Calculated properties

Ru₂NiCuAl₄ (Pmmm, No. 47) by HISS+SOC → calculated band gap 0.00 eV